Fe$_3$Al (space group Fm$\bar{3}$m), biaxially strained by +1.2% in the (111) plane; LAK; magnetic moment 2.03 μB per atom; vs measured: unstrained Fe3Al (Fm-3m): saturation moment per atom = 1.3 μB
CaMnF6 (space group R-3m); r²SCAN; magnetic moment 0.38 μB per atom
VInO3 (space group R-3); PBEsol; magnetic moment 0.40 μB per atom
MnFeIrSn (space group Pmmm); MS-B86bl; magnetic moment 1.54 μB per atom
CoPdNi$_2$ (space group P4/mmm); LDA; magnetic moment 0.86 μB per atom
ScTiZn$_4$Al$_2$ (space group P4/mmm); HSE06; magnetic moment 0.13 μB per atom
PtTiCuAl (space group P4$_2$/mmc); HISS; magnetic moment 0.27 μB per atom
Fe₂ErSi₂ (space group I4/mmm); rev-vdW-DF2+U; magnetic moment 0.67 μB per atom
Gd$_2$N (space group R$\bar{3}$m); PBEsol; magnetic moment 4.95 μB per atom
SnVTe4 (space group P-6m2); rVV10; magnetic moment 0.16 μB per atom
MnCuF₆ (space group R-3, rhombohedral), using the MnAgF₆ cell parameters; r²SCAN; magnetic moment 0.50 μB per atom
CoNi$_2$Ga (space group P4/mmm); r2SCAN+SOC; magnetic moment 0.54 μB per atom
tetragonal Fe$_2$B (space group I4/mcm), at 8 GPa; LAK; magnetic moment 1.58 μB per atom; vs measured: Fe2B (I4/mcm) at ambient pressure: saturation moment per atom = 1.27 μB (0 K, absolute saturation)
cubic perovskite CaFeO$_3$, cell parameters taken from SrFeO$_3$; PBEsol; magnetic moment 0.69 μB per atom
Ni$_4$InGe$_3$ (space group Im$\bar{3}$m), cell parameters taken from Ni$_4$AlGe$_3$; optB86b-vdW; magnetic moment 0.00 μB per atom
MgVI$_4$ (space group R$\bar{3}$m); PBE0; magnetic moment 0.50 μB per atom
CaTiCu$_2$ (space group P4/mmm); LDA; magnetic moment 0.00 μB per atom
Mn$_2$VO$_4$ (space group C2/m), cell parameters taken from Zn$_2$VO$_4$; PBEsol; magnetic moment 1.57 μB per atom
MnSb$_2$ (space group I4/mcm); LDA (VWN); magnetic moment 1.01 μB per atom
TaMnPt2 (space group Fmmm); PBEsol; magnetic moment 0.67 μB per atom
FeSi (space group P6/mmm), cell parameters taken from FeGe; HISS; magnetic moment 1.34 μB per atom; vs measured: unstrained FeSi (phase not stated): saturation moment per atom = 0.1 μB (5 K, disordered alloy, per Fe atom, magnetisation measurements)
In2Ga2TiN5 (space group R3m), on the lattice of In2Ga2AlN5; TASK; magnetic moment 0.09 μB per atom
ReWCr$_{10}$ (space group C2/m); WC (remark: doubtful: the run may have ended in a false, metastable or unconverged electronic or spin state); magnetic moment 0.00 μB per atom
MnCo2Ge (space group Fm-3m), at 10 GPa; optB88-vdW+SOC; magnetic moment 1.25 μB per atom; vs measured: MnCo2Ge (Fm-3m) at ambient pressure: saturation moment per atom = 1.27 μB (magnetisation measurement)
Ag$_2$CoSiO$_4$ (space group I$\bar{4}$2m); LDA+U+SOC; magnetic moment 0.37 μB per atom
CoAlGe (space group P4/nmm), +2% biaxial strain in the (110) plane; r²SCAN; magnetic moment 0.20 μB per atom
Fe$_5$MoGe$_2$ (space group P$\bar{4}$m2); r2SCAN+rVV10; magnetic moment 1.64 μB per atom
CePdP (space group P6$_3$/mmc); PBEsol; magnetic moment 0.31 μB per atom
Zn$_3$CoN (space group P4/mmm), under uniaxial strain of +2% in the [001] direction, other dimensions fixed; LDA; magnetic moment 0.11 μB per atom
Fe$_9$AlZn$_2$ (space group P$\bar{3}$m1); HSE06; magnetic moment 2.18 μB per atom
Sr$_2$RuAlO$_6$ (space group Fm$\bar{3}$m), +1.5% biaxial strain in (001), no Poisson relaxation; HSE06 (remark: not the ground state); magnetic moment 0.30 μB per atom
Zr$_6$Ga$_2$FeN$_3$ (space group C2/m); PBEsol+SOC; magnetic moment 0.15 μB per atom